Computed values

triclinic In2Al3PAs4 in P1, triclinic, substitutional Te on the P site, 1 in 4; HSE06; calculated widest DOS gap near the Fermi level EF 1.640 eV; calculated E_gap (HOMO-LUMO) 0.000 eV
rhombohedral Ba2Au3 in R-3m, rhombohedral; PBEsol; cell volume per atom 30 Å³/atom
hexagonal Zr3PtCu2Al3 in P-62m, hexagonal, (10-10) face, 11.4 Å film; HSE06; electron work function 3.2 eV
rhombohedral Na4AgI5 in R-3m, rhombohedral, (11-20) face, 8.9 Å film; r2SCAN+rVV10; E_vac − E_CBM 2.4 eV
tetragonal ordered In4.5Ga0.5Sn in P4/mmm, tetragonal, neutral Ga antisite on the In site (site 3 of 4), 24-atom cell; HSE06; DOS within ~0.4 eV of EF 0.432 states/eV per atom
MgCN2 in R-3m, Te substituting for Mg, 1 in 8; PBEsol; energy of substitution 6.6 eV
FrNa2P in Pmmn, neutral Na interstitial, 32-atom cell; HSE06; calculated widest DOS gap near the Fermi level EF 0.284 eV; calculated E_gap (HOMO-LUMO) 0.000 eV
trigonal Ti2Mo5CrN8 in P3m1, trigonal, substitutional B on the N site (site 4 of 8), 12.5% B; LDA; DOS within ~0.4 eV of EF 0.464 states/eV per atom; net spin magnetisation per cell 0.000 Bohr magnetons; maximum atom-resolved spin moment 0.000 Bohr magnetons